formula & symmetry & case & theory & surface energy σ [J m⁻²] \\
\hline
strontium vanadium oxide SrV$_{2}$O$_{5}$ & Pmmn, #59 & (111)-oriented surface & r2SCAN & 0.84 \\